DFT results

* defect chalcopyrite cadmium gallium selenide [I-4, #82]: LDA formation energy -0.59 eV per atom